Calculated properties

When BiSbS2I2 in P21/m, No. 11 is calculated with r²SCAN+rVV10, the magnetic moment per atom is 0.0 μ_B/atom.
We ran HSE06 on MgGa2GeN4 in I-42m, No. 121 and found that its magnetic moment per atom is 0.0 μ_B/atom.
When CaPdBr6 in R-3, No. 148 is calculated with r²SCAN+rVV10, the magnetic moment per atom is 0.0 μ_B/atom.
When Pm3AgSnS7 in P63, No. 173 is calculated with r2SCAN (remark: 4f moments left out), the magnetic moment per atom is 0.0 μ_B/atom.
When Rb3BP2 in P42/mnm, No. 136 is calculated with r²SCAN+rVV10, the magnetic moment per atom is 0.0 μ_B/atom.
When ThAl2 in I41/amd, No. 141 is calculated with r2SCAN, the magnetic moment per atom is 0.0 μ_B/atom.
We ran r²SCAN+rVV10 on K3BN2 in Pnnm, No. 58 and found that its magnetic moment per atom is 0.0 μ_B/atom.
We ran r2SCAN on 2H-SnS2 in P-3m1, No. 164 and found that its magnetic moment per atom is 0.0 μ_B/atom.
We ran r²SCAN+rVV10 on NaAlBr4 in I41/a, No. 88 and found that its magnetic moment per atom is 0.0 μ_B/atom.
We ran r²SCAN+rVV10 on α-HgCrO4 and found that its magnetic moment per atom is 0.0 μ_B/atom.
When Sn2Nb2O7 pyrochlore is calculated with r2SCAN, the magnetic moment per atom is 0.0 μ_B/atom.
We ran r²SCAN+D4 on AlPO4 in C2221 and found that its magnetic moment per atom is 0.0 μ_B/atom.